Calculated properties

crystal  space group  system  theory  c-axis lattice thermal conductivity at 600 K from the Boltzmann transport equation with r2SCAN [W m⁻¹ K⁻¹]
SrNb8O14  Pbam  temperature: 600  r2SCAN meta-GGA  2.75